Computed values

Compound & Case & Theory & Remark & Bader charge of the reacting O atom at the transition state [e] & Bader charge of the reacting H atom at the transition state [e] & Bader charge of the reacting Ru atom at the transition state [e] & Bader charge of the reacting C atom at the transition state [e] \\
\hline
amorphous SiO₂ with 4.1×10¹⁴ OH/cm² & reaction O-H* + Ru(dmbd)(CO)3 → O-Ru(CO)3(dmbd·H)* (Ru(dmbd)(CO)3 = tricarbonyl(2,3-dimethylbutadiene)ruthenium) at a full inhibitor layer of butylphosphonic acid (bound by BuPO3H2 + OH* → PC4H10O3* + H2O; 3.4 per nm²), less one molecule per cell,, 1.45 nm² cell & r²SCAN+rVV10 & an unconfirmed saddle; one patch of a glass that a learned potential made; the slab has a lower form & -1.52 & 0.27 & 0.96 & -0.22 \\